Computed values

Compound  Symmetry  Case  Functional  Remark  Result  experimental value
In5S7 (indium sulfide)  C2/m, #12  (110) slab, 10.8 Å film  HSE06 hybrid DFT  -  work function 5.6 eV  -
Sc6SiS5  C2/m, #12  -  r2SCAN meta-GGA  -  formation energy -2.0 eV per atom  -
Rh5Ge7 (rhodium germanide)  I4mm, #107  substitutional Si impurity at the Ge site (site 1 of 3), 1 in 21  HSE06 hybrid DFT  -  substitution energy -0.2 eV  -
(100) SrRu2SiP surface  I4mm, #107  6.2 Å film  r2SCAN meta-GGA  -  density of states within about 0.2 eV of the Fermi level 0.665 states/eV per atom  -
Ca-La-In-Ga compound CaLaInGa  F-43m, #216  (110) slab, 8.0 Å film  DFT (PBEsol)  -  density of states within about 0.2 eV of the Fermi level 0.739 states/eV per atom  -
MgBeZn2O4  I-42m  (100) surface, 6.6 Å film  DFT (PBEsol)  -  ionization potential 6.3 eV  -
InAlP2  Aem2  Sn substituting for In (site 1 of 2), 1 in 8  r2SCAN meta-GGA  doubtful  substitution energy 1.5 eV  -
barite-type potassium tetrafluoroborate  -  -  HSE06 hybrid DFT  -  formation energy -3.2 eV per atom  formation enthalpy -1887 kJ/mol, or -3.26 eV/atom (single crystal, 298 K, reaction calorimetry)